Computed values

1. tetragonal Pb2AuCuS2F2 (P-4m2, No. 115): LAK hole mass (harmonic mean over directions) 0.979 m_e
2. ZrP$_2$O$_6$H$_2$ (No. 164), -0.8% biaxial strain in the (0001) plane: HLE17 (remark: doubtful) hole mass (harmonic mean over directions) 2.289 m_e
3. TiSb$_2$O$_6$F$_2$ (No. 164): r2SCAN+D3(BJ) hole mass (harmonic mean over directions) 2.702 m_e
4. O3-CoNaO$_2$, +1% uniaxial strain along [1-100]: LDA (remark: doubtful) hole mass (harmonic mean over directions) 4.361 m_e
5. Sr2LuSbO6 (C2/m): PBEsol (remark: doubtful) hole mass (harmonic mean over directions) 1.395 m_e
6. Al$_3$In$_2$AsSb$_4$ (No. 8): r2SCAN hole mass (harmonic mean over directions) 0.159 m_e
7. Ba2BiNbO6 (C2/m): PBEsol (remark: doubtful) hole mass (harmonic mean over directions) 0.398 m_e
8. Zn$_2$Be$_2$TeS$_3$ (No. 8): HSE06 (remark: doubtful) hole mass (harmonic mean over directions) 0.362 m_e
9. Ba$_2$SbTaO$_6$ (No. 148), at 6 GPa: rev-vdW-DF2 (remark: doubtful) hole mass (harmonic mean over directions) 0.338 m_e
10. La$_2$Ba$_2$O$_5$ (No. 123), on the lattice of Ba2Y2O5: PBEsol (remark: doubtful) hole mass (harmonic mean over directions) 1.113 m_e
11. orthorhombic tridymite (SiO2) (C2221), +3.6% shear strain between [001] and [100]: PBEsol+D3 (remark: doubtful) hole mass (harmonic mean over directions) 2.843 m_e
12. alpha-nitrogen (N), at 2 GPa: rev-vdW-DF2 (remark: doubtful: two programs disagree under rev-vdW-DF2) hole mass (harmonic mean over directions) 6.381 m_e
13. Ga$_2$Y$_2$Sc$_3$N$_7$ (No. 160), on the lattice of Sc3In2Ga2N7: r2SCAN hole mass (harmonic mean over directions) 0.607 m_e
14. CoPTe (P213): MGGAC hole mass (harmonic mean over directions) 0.349 m_e
15. SnCaO$_2$ (No. 59): LDA hole mass (harmonic mean over directions) 0.785 m_e
16. BiNO2F6 (Cmmm): r2SCAN+D3(BJ) (remark: doubtful) hole mass (harmonic mean over directions) 3.856 m_e
17. rhombohedral ordered InAl0.5Ga0.5Se3 (R3m, No. 160): r2SCAN+D3(BJ) hole mass (harmonic mean over directions) 0.733 m_e
18. B$_2$O$_3$-I, +3% uniaxial strain along [0001], other dimensions held: GLLB-SC (remark: doubtful) hole mass (harmonic mean over directions) 4.180 m_e
19. orthorhombic BeHgZn3Te5 (Imm2): PBEsol hole mass (harmonic mean over directions) 0.183 m_e, shear modulus (Hill average) 23.37 GPa, Young's modulus (Hill average) 60.73 GPa, Poisson's ratio (Hill average) 0.299, longitudinal speed of sound in a polycrystal 3.629 km/s
20. NbKO$_3$ (No. 99), -1% biaxial strain in the (110) plane: r2SCAN (remark: doubtful) hole mass (harmonic mean over directions) 1.477 m_e
21. SnGeO3 (R-3): rev-vdW-DF2 hole mass (harmonic mean over directions) 0.589 m_e
22. SbAs$_5$S$_3$Se$_6$ (No. 8), +1.5% uniaxial strain along [100]: r2SCAN+D3(BJ) hole mass (harmonic mean over directions) 0.364 m_e, energy relative to the unstrained cell 0.082 meV/atom, uniaxial stress, positive in tension -0.194 GPa
23. H$_8$N$_2$ClF (No. 216), at 2.5 GPa: r2SCAN (remark: doubtful: two programs disagree under PBEsol) hole mass (harmonic mean over directions) 1.666 m_e
24. AlIn$_3$P$_3$As (No. 8), -1.2% biaxial strain in the (010) plane: r2SCAN hole mass (harmonic mean over directions) 0.222 m_e, energy relative to the unstrained cell 3.181 meV/atom, mean in-plane stress, positive in tension -1.718 GPa
25. ScZn$_2$LiO$_4$ (No. 39): AM05 (remark: doubtful) hole mass (harmonic mean over directions) 2.671 m_e
26. Cs2Li4UO6 (P-3m1): GAM hole mass (harmonic mean over directions) 1.748 m_e
27. C4H5N2O3P (P21/c), at 4 GPa: r2SCAN (remark: doubtful) hole mass (harmonic mean over directions) 2.480 m_e
28. Cs2CuAuI6 (I4/mmm): r2SCAN hole mass (harmonic mean over directions) 0.387 m_e
29. GaHg$_2$NaS$_4$ (No. 121), +2.25% biaxial strain in the (001) plane, other dimensions held: r2SCAN hole mass (harmonic mean over directions) 0.376 m_e, energy relative to the unstrained cell 8.188 meV/atom, mean in-plane stress, positive in tension 2.332 GPa
30. WSI4 (P-1): LDA (remark: doubtful) hole mass (harmonic mean over directions) 0.652 m_e
31. SnPtS4 (P3m1), -3% biaxial strain in the (0001) plane: r2SCAN+rVV10 hole mass (harmonic mean over directions) 1.388 m_e, energy relative to the unstrained cell 25.07 meV/atom, mean in-plane stress, positive in tension -6.461 GPa
32. HfAg$_2$Cs$_2$Se$_4$ (No. 21): LMBJ hole mass (harmonic mean over directions) 0.953 m_e